LaYO3 [P3m1], (11-20) surface, 7.6 Å film | PBE | conduction band minimum below the vacuum level: 1.35 eV